Computed values

Calculations on a neutral missing nitrogen atom (V_N) (next to 3 Ge and 1 Si) in SnGe₄SiN₈ (space group F4̄3m, #216) (pure-element reservoirs, 28-atom supercell) with OFR2 (remark: doubtful: it includes the strain energy of another functional's geometry) yield a formation energy E_f of 3.4 eV.
With PBEsol, we obtain for a neutral Bi vacancy in CaLa2CBi (space group P4/mmm) (30-atom cell, from the pure elements) a formation energy E_f of 4.1 eV.
Calculations on neutral antisite selenium on the palladium sublattice (Se_Pd) (12-fold site) in Pd₅SnSe (space group P4/mmm, #123) (pure-element reservoirs, 28-atom supercell) with r2SCAN+rVV10 yield a formation energy E_f of 1.5 eV.
With HSE06, we obtain for a neutral missing bismuth atom (V_Bi) in a sheet of BiRhBr₆ (pure-element reservoirs, 32-atom supercell) a formation energy E_f of 5.8 eV.
With PBEsol, we obtain for a neutral sulfur interstitial (Sᵢ) in Cd₆S₅Se (space group Cm, #8) (pure-element reservoirs, 24-atom supercell) (remark: doubtful: it relaxed to a cell whose proportions differ from the given one's by over 8%) a formation energy E_f of 1.4 eV.
Calculations on neutral antisite antimony on the phosphorus sublattice (Sb_P) (site 3 of 3) in Al₂B₂P₃Sb (space group R3m, #160) (pure-element reservoirs, 32-atom supercell) with WC (remark: doubtful: it includes the strain energy of another functional's geometry) yield a formation energy E_f of 0.6 eV.
Calculations on a neutral La vacancy (next to 2 S, 1 Sb and 3 Se) in La4SbSe2S (space group Imma) (32-atom cell, from the pure elements) with r2SCAN yield a formation energy E_f of 2.5 eV.
With r2SCAN+D3(BJ), we obtain for a neutral missing selenium atom (V_Se) (next to 3 Hg) in SnHgSe₂ (space group R3m, #160) (pure-element reservoirs, 28-atom supercell) a formation energy E_f of 1.3 eV.
Calculations on a neutral missing bismuth atom (V_Bi) (site 4 of 4) in BiI (space group P1̄, #2) (Bi-rich limit, 32-atom supercell) with rVV10 yield a formation energy E_f of 1.3 eV.
Calculations on a neutral missing gallium atom (V_Ga) (9-fold site) in CaCoGa₆ (space group P4/mmm, #123) (pure-element reservoirs, 32-atom supercell) with OFR2 (remark: doubtful: it includes the strain energy of another functional's geometry) yield a formation energy E_f of 1.5 eV.
Calculations on a neutral Nb vacancy in Ti2TaNbC4 (space group Pmmm) (32-atom cell, from the pure elements) with PBEsol yield a formation energy E_f of 6.8 eV.
Calculations on neutral antisite niobium on the palladium sublattice (Nb_Pd) (site 2 of 5) in NbPd₁₄Au (space group P4/mmm, #123) (pure-element reservoirs, 32-atom supercell) with HSE06 (remark: doubtful: it includes the strain energy of another functional's geometry) yield a formation energy E_f of -1.7 eV.
With PET-OMat-S (machine-learned potential), we obtain for neutral antisite palladium on the phosphorus sublattice (Pd_P) in MgPd₃P (space group P1̄, #2) (pure-element reservoirs, 30-atom supercell) a formation energy E_f of 1.6 eV.
Calculations on a neutral gold interstitial (Auᵢ) in AuSnSb (space group F4̄3m, #216) (pure-element reservoirs, 24-atom supercell) with r2SCAN yield a formation energy E_f of 0.8 eV.
With MACE-MPA-0 (machine-learned potential), we obtain for a neutral phosphorus interstitial (Pᵢ) in Ga₆PSb₅ (space group Pmm2, #25) (pure-element reservoirs, 24-atom supercell) a formation energy E_f of 1.4 eV.
Calculations on a neutral lanthanum interstitial (Laᵢ) in Ca₂LaAl₉ (space group C2/m, #12) (pure-element reservoirs, 36-atom supercell) with HSE06 (remark: doubtful: it includes the strain energy of another functional's geometry) yield a formation energy E_f of 2.6 eV.
With PBEsol, we obtain for a neutral yttrium interstitial (Yᵢ) in LaYSc₆ (space group P6̄m2, #187) (pure-element reservoirs, 24-atom supercell) a formation energy E_f of 1.5 eV.
With BLYP, we obtain for a neutral Sb vacancy in half-Heusler NiMnSb (space group F-43m) (24-atom cell, from the pure elements) (remark: doubtful: it includes the strain energy of another functional's geometry) a formation energy E_f of 2.7 eV.
Calculations on a neutral missing manganese atom (V_Mn) in MnCu₄ZnAl₂ (space group P4/mmm, #123) (pure-element reservoirs, 32-atom supercell) with PBEsol yield a formation energy E_f of 0.9 eV.
Calculations on a neutral missing molybdenum atom (V_Mo) in TiMoAlC (space group P6₃mc, #186) (pure-element reservoirs, 32-atom supercell) with HSE06 (remark: doubtful: it includes the strain energy of another functional's geometry) yield a formation energy E_f of 3.5 eV.
With r2SCAN, we obtain for a neutral Y vacancy in Y2AgCu4Ga3 (space group P-4m2) (30-atom cell, from the pure elements) a formation energy E_f of 4.1 eV.
Calculations on a neutral missing zinc atom (V_Zn) (11-fold site) in Sr₂Ca₂Zn₃ (space group R3̄m, #166) (pure-element reservoirs, 28-atom supercell) with GAM (remark: doubtful: it includes the strain energy of another functional's geometry) yield a formation energy E_f of 0.5 eV.
Calculations on neutral antisite aluminum on the gallium sublattice (Al_Ga) (site 4 of 5) in Ga₅Al₂P₄Sb₃ (space group Cm, #8) (pure-element reservoirs, 42-atom supercell) with r2SCAN+SOC (remark: doubtful: it includes the strain energy of another functional's geometry) yield a formation energy E_f of -0.1 eV.
With LDA, we obtain for a neutral missing silicon atom (V_Si) (4-fold site) in La₂Ni₄GaSi₃ (space group P4̄m2, #115) (pure-element reservoirs, 30-atom supercell) (remark: doubtful: it includes the strain energy of another functional's geometry) a formation energy E_f of 2.9 eV.
Calculations on a neutral missing carbon atom (V_C) (site 1 of 2) in Nb₂TiC₃ (space group C2/m, #12) (pure-element reservoirs, 36-atom supercell) with HSE06 (remark: doubtful: it includes the strain energy of another functional's geometry) yield a formation energy E_f of 0.1 eV.
Calculations on a neutral missing carbon atom (V_C) in AgNCO (space group R3̄, #148) (pure-element reservoirs, 24-atom supercell) with SevenNet-0 (machine-learned potential) (remark: doubtful: it relaxed to a cell whose proportions differ from the given one's by over 8%) yield a formation energy E_f of 0.5 eV.
Calculations on a neutral oxygen interstitial (Oᵢ) in Sr₃Ta₄O₁₂ (space group Im3̄, #204) (pure-element reservoirs, 38-atom supercell) with MACE-MPA-0 (machine-learned potential) yield a formation energy E_f of -2.5 eV.
Calculations on a neutral missing tellurium atom (V_Te) (next to 2 Zn) in Cd₂SnZn₂Te₅ (space group Cm, #8) (pure-element reservoirs, 30-atom supercell) with HSE06 yield a formation energy E_f of 1.0 eV.
Calculations on a neutral missing antimony atom (Va_Sb) in VFeSb (space group P6₃/mmc, #194) (pure-element reservoirs, 36-atom supercell) with r2SCAN (remark: doubtful) yield a formation energy E_f of -4.8 eV.
With HSE06, we obtain for a neutral missing silicon atom (V_Si) (next to 1 Ge, 5 Mo and 3 Ti) in Ti₅Mo₅Ge₃Si₃ (space group Cm, #8) (pure-element reservoirs, 32-atom supercell) (remark: doubtful: it includes the strain energy of another functional's geometry) a formation energy E_f of 2.7 eV.
Calculations on neutral antisite germanium on the nickel sublattice (Ge_Ni) in BaNiRuGe₂ (space group I4̄m2, #119) (pure-element reservoirs, 25-atom supercell) with HSE06 (remark: doubtful: it includes the strain energy of another functional's geometry) yield a formation energy E_f of 2.0 eV.
Calculations on neutral antisite silicon on the bismuth sublattice (Si_Bi) (site 2 of 2) in La₈SiBi₅ (space group I4̄, #82) (pure-element reservoirs, 28-atom supercell) with optPBE-vdW (remark: doubtful: it includes the strain energy of another functional's geometry) yield a formation energy E_f of 0.7 eV.